With r2SCAN, we obtain for orthorhombic HfScTa₂Ga₂ [Imma] a Hf–neighbour distance averaged over the 9 closest atoms of 2.996 Å.